Computed values

Q: What does PBE+D3(BJ) give for ordered In0.5Ga0.5Te (P-6m2) (remark: doubtful: the gap is so narrow that the bands may be inverted)?
A: The reciprocal of the direction-averaged inverse hole effective mass is 0.080 m₀.

Task: estimate the DFT (LDA) result for the potassium silver bromide K2AgBr3 (P-3m1).
Answer: reciprocal of the direction-averaged inverse hole effective mass 1.181 m₀, G_VRH 10.24 GPa, VRH-averaged elastic modulus E 27.63 GPa, elastic stiffness c11 42.85 GPa and elastic stiffness c12 25.92 GPa

Q: What does DFT (r2SCAN) give for CsLiTa2O6 (R3m)?
A: The reciprocal of the direction-averaged inverse hole effective mass is 1.616 m₀.

Task: estimate the DFT-PBEsol result for zirconium silicate (ZrSiO4) (I41/amd).
Answer: reciprocal of the direction-averaged inverse hole effective mass 2.369 m₀

Q: What does DFT (LDA) give for ordered Ga1.5Al0.5O3 (Cm) (-2% uniaxial strain along [010])?
A: The reciprocal of the direction-averaged inverse hole effective mass is 3.663 m₀.

Q: What does MS2 give for TiSiO4 (C2) (-1% biaxial strain in the (001) plane) (remark: doubtful)?
A: The reciprocal of the direction-averaged inverse hole effective mass is 1.970 m₀.

Task: estimate the LAK result for GeSc4Te7 (P-3m1) (-0.8% biaxial strain in the (0001) plane).
Answer: reciprocal of the direction-averaged inverse hole effective mass 0.383 m₀

Task: estimate the DFT-PBE result for lead scandium niobate (Pb2ScNbO6) (P4/mmm) (remark: doubtful).
Answer: reciprocal of the direction-averaged inverse hole effective mass 0.466 m₀

Q: What does DFT-PBE give for zinc silicate (Zn2SiO4) (I-42d) (+2.4% uniaxial strain along [001]) (remark: doubtful)?
A: The reciprocal of the direction-averaged inverse hole effective mass is 2.719 m₀.

Q: What does DFT-PBE give for AuAlAsBr (R3m)?
A: The reciprocal of the direction-averaged inverse hole effective mass is 0.290 m₀.

Task: estimate the DFT (r2SCAN) result for α-boron (R-3m).
Answer: reciprocal of the direction-averaged inverse hole effective mass 0.263 m₀
As measured, B (β-rhombohedral, R-3m) has a hole mass of 1.8 m_e.

Task: estimate the DFT-PBEsol result for the hafnium tin oxide HfSn3O8 (P2/m) (+1.2% biaxial strain in the (001) plane).
Answer: reciprocal of the direction-averaged inverse hole effective mass 1.587 m₀, strain energy Es 2.818 meV per atom and mean in-plane normal stress in the tension-positive convention 3.214 GPa

Task: estimate the DFT-PBE result for the chromium iron oxide CrFeO3 (R32) (remark: doubtful).
Answer: reciprocal of the direction-averaged inverse hole effective mass 2.797 m₀

Task: estimate the DFT (LDA) result for LiAg3H4F8 (R-3m) (at 1.5 GPa) (remark: doubtful).
Answer: reciprocal of the direction-averaged inverse hole effective mass 7.752 m₀

Task: estimate the GFN1-xTB (tight binding) result for AlB3N2P2 (R3m) (at 6 GPa) (remark: doubtful: the gap is so narrow that the bands may be inverted).
Answer: reciprocal of the direction-averaged inverse hole effective mass 0.336 m₀

Task: estimate the DFT (LDA) result for RbGaSiO4 (P63) (remark: doubtful).
Answer: reciprocal of the direction-averaged inverse hole effective mass 2.545 m₀